PBEsol gives the point defect Nb_Hf (site 4 of 4) in TiHf7C8 in C2/m (1 of 14 replaced) a near-Fermi-level density of states (DOS, window half-width ≈ 0.4 eV) of 0.164 states/eV per atom.